1. VCr4Ir5 (space group P4/mmm), Co substituting for Ir (site 3 of 3), 20% Co: LDA density of states within about 0.4 eV of the Fermi level 1.124 states/eV per atom
2. SnPt3S4Se4 (space group Cm), neutral Se vacancy (site 4 of 4), 36-atom host supercell, chemical potentials taken from the elemental phases: PET-MAD-S 1.6+D3(BJ) (machine-learned potential) formation energy 2.7 eV
3. Ca5Zn3 (space group Fmmm), Cu substituting for Zn (8-fold site), 1 in 12: r²SCAN lattice constant a 10.96 Å, lattice constant b 10.97 Å, lattice constant c 15.57 Å, mean distance from the doped site to its 8 nearest neighbours 3.233 Å, change in volume per atom -0.673 %
4. FePdSb4 (space group P21/c), (010) slab, 6.4 Å slab: PBEsol (remark: doubtful: the cells may differ in a second way, such as a distortion that only some of them made, so their differences needn't come from the stated change) density of states within about 0.2 eV of the Fermi level 0.631 states/eV per atom